Simulation summary

Hole-type charge carriers in SrAu2P4 in Fddd, No. 70 was studied in HSE06 + spin-orbit coupling, where its thermopower S with 1e+18 carriers/cm³ at 600 K equals 284 uV/K, its thermopower S with 1e+19 carriers/cm³ at 600 K equals 372 uV/K, its thermopower S with 1e+20 carriers/cm³ at 600 K equals 185 uV/K and its thermopower S with 1e+21 carriers/cm³ at 600 K equals 34 uV/K.
Within HSE, TaBO4 in I41/amd is found to have an ε_∞ of 4.48, a n of 2.12, a birefringence of 0.017, an electronic zero-frequency reflectivity R(0) of 0.128 and a clamped-ion polarisability of 6.81 Å³ per formula unit.
The In(3d5/2) photoemission peak of BaCu3InS4 in Ama2, No. 40 was studied in HSE, where its BE relative to the VBM equals 441.73 eV.
Within HSE06 + spin-orbit coupling, electrons in Ag2CdSiSe2S2 in Fmm2 is found to have a thermopower S with 1e+18 carriers/cm³ at 600 K of -368 uV/K, a thermopower S with 1e+19 carriers/cm³ at 600 K of -182 uV/K and a thermopower S with 1e+20 carriers/cm³ at 600 K of -58 uV/K.
Electron transport in BaSr3Sb2O in I4mm, No. 107 was studied in r2SCAN + spin-orbit coupling (remark: The undoped crystal's own electrons and holes change the coefficient by 10 μV/K or more up to 10¹⁸ per cm³ at 900 K, and the second set's often at heavier doping and lower temperature too. Those values hang on the gap, and on giving electrons and holes the same relaxation time. r2SCAN usually makes a gap too narrow. HSE06 gives these bands a gap of 1.13 eV), where its max. power factor/τ (T = 300 K) equals 2.7 ×10¹⁰ W/(m K² s), its max. power factor/τ (T = 600 K) equals 7.0 ×10¹⁰ W/(m K² s) and its max. power factor/τ (T = 900 K) equals 12 ×10¹⁰ W/(m K² s).
CdZn4Se5 in R3m, No. 160 (temperature: 300 K) was studied in r²SCAN, where its median mean free path of heat-carrying phonons equals 69 nm, its median velocity of the phonons responsible for heat conduction equals 2.1 km s⁻¹ and its median τ of heat-carrying phonons equals 32 ps.
Na3BiO4 in P2/c, No. 13 was studied in HSE, where its ε_∞ equals 3.41, its n equals 1.85, its birefringence equals 0.202, its electronic zero-frequency reflectivity R(0) equals 0.089 and its clamped-ion polarisability equals 11.0 Å³ per formula unit.
SrCuTeF in P4/nmm was studied in r2SCAN + spin-orbit coupling, where its intrinsic S at 900 K equals -402 uV/K.
Electron transport in double perovskite NaCa2IO6 was studied in r2SCAN + spin-orbit coupling, where its thermopower S with 1e+18 carriers/cm³ at 600 K equals -544 uV/K, its thermopower S with 1e+19 carriers/cm³ at 600 K equals -347 uV/K, its thermopower S with 1e+20 carriers/cm³ at 600 K equals -164 uV/K and its thermopower S with 1e+21 carriers/cm³ at 600 K equals -47 uV/K.
Within r²SCAN, AgScSnS4 in Imma, No. 74 is found to have a √⟨u_a²⟩ of Ag at 298 K of 0.154 Å, a √⟨u_b²⟩ of Ag at 298 K of 0.119 Å, a √⟨u_c²⟩ of Ag at 298 K of 0.130 Å, a √⟨u_a²⟩ of Sc at 298 K of 0.105 Å, a √⟨u_b²⟩ of Sc at 298 K of 0.111 Å and a √⟨u_c²⟩ of Sc at 298 K of 0.114 Å.
Ag3BiCd2O6 in C2/m, No. 12 was studied in r2SCAN + spin-orbit coupling (remark: The undoped crystal's own electrons and holes change the coefficient by 10 μV/K or more up to 10²¹ per cm³ at 300 K, up to 10²¹ at 600 K and up to 10²¹ at 900 K, and the second set's often at heavier doping and lower temperature too. Those values, of which some even have their sign reversed, hang on the overlap, and on giving electrons and holes the same relaxation time. r2SCAN can close a real gap. HSE06 gives these bands a gap of 0.76 eV), where its Seebeck coefficient along the maximum-conductivity direction at zero doping and T = 300 K equals 0 uV/K, its Seebeck coefficient along the maximum-conductivity direction at zero doping and T = 600 K equals -22 uV/K, its Seebeck coefficient along the maximum-conductivity direction at zero doping and T = 900 K equals -35 uV/K, its undoped Seebeck coefficient along the second-best conducting direction at 300 K equals 19 uV/K, its undoped Seebeck coefficient along the second-best conducting direction at 600 K equals 6 uV/K and its undoped Seebeck coefficient along the second-best conducting direction at 900 K equals -2 uV/K.
Within PBEsol + spin-orbit coupling, YIrAl5 in P4/mmm, No. 123 is found to have a ρ (I ∥ a) at 300 K of 11 uOhm cm and a c-axis resistivity at 300 K of 26 uOhm cm.